DFT results

With r2SCAN+rVV10, we obtain for AuIn₃As₂Te₂ (P-4m2, tetragonal) a shear modulus of 20 GPa and a Young's modulus of 53 GPa.

With DFT-r2SCAN, we obtain for CaC2-type barium dicarbide a formation energy of -0.09 eV/atom. Experimentally, BaC2 (I4/mmm) has a formation enthalpy of -74.057 kJ/mol (298 K).

Calculations on the (112) surface of ScTiNiSi2 (C2/m) (no spin) with DFT-r2SCAN yield a surface energy of 1.89 J/m2.

With DFT-r2SCAN, we obtain for IrBe2Al (Fm-3m) a computed band gap of 0.00 eV.

With r2SCAN+rVV10, we obtain for Ag₃Br₄ (R-3m, rhombohedral) a volume of 25.0 Å³/atom.

Calculations on Cs₆Ta₅NbBrF₃₅ (P1, triclinic) with DFT-HSE06 yield a computed band gap of 4.52 eV.

Calculations on Tl4Sr3O5 (C2/m) with DFT-r2SCAN yield a bulk modulus of 32 GPa.

Calculations on LuBeAl20B41 (P-6) with DFT-r2SCAN yield a computed band gap of 0.00 eV.

With DFT-r2SCAN, we obtain for NaCaPt₆Ag₂B₂ (P6/mmm, hexagonal) a net magnetic moment of 0.00 μB/atom.

Calculations on BaHf4N6 (Cmmm) with DFT-r2SCAN yield a net magnetic moment of 0.00 μB/atom.

Calculations on AlMo₃Si₂(NH)₂(OH)N₆ (Cm, monoclinic) with r2SCAN+D4 yield a bulk modulus of 165 GPa.

With r2SCAN+U+rVV10, we obtain for a (010) slab of BiCuO₂ (P2/c, monoclinic) an ionization energy of 4.19 eV.